Crystal	Case	Functional	Remark	Energy of solution of Mg from B1 MgO, releasing monoclinic HfO$_2$ [eV per Mg]	Vacuum-level step change abs(ΔE$_{vac}$(doped) − ΔE$_{vac}$(undoped)) [eV]
M-phase (P21/c) Hf$_{0.5}$Zr$_{0.5}$O$_2$ (-111) film with 6 layers of metal ions and vacuum on both sides	layer-ordered Hf/Zr, no adsorbates, 1 Mg on Hf sites with 1 O vacancy per 44 Å² cell, dopants in the middle layers	r²SCAN+rVV10	not checked against measurements	2.109	0.16